Computed values

Q: What does r2SCAN+rVV10 give for Pm-3m ZrRh3(100) on Fm-3m Cu(100)?
A: The work of separation is 3.59 J/m2, the shortest film–substrate distance is 2.39 Å and the V_CPD is 0.199 eV.